DD-PBE0 on HSE06 geometries run on wurtzite AlN (P6₃mc), Ca-Ca pair (CaAl–CaAl), charge +1, spin 3/2, about C1 symmetry, nucleus: N with 3 Al at 1.90 to 1.94 Å and 1 Ca at 2.22 Å, 3.82 Å from the atom with the most spin (remark: the ground state is unsure) finished: isotropic ¹⁴N hyperfine coupling a = 7.48 MHz, axial ¹⁴N hyperfine coupling b (A∥ = a + 2b) = 11.9 MHz, quadrupole coupling eQVzz/h of ¹⁴N = 5.19 MHz, net spin on the atom (in its Voronoi cell) = 0.752 electrons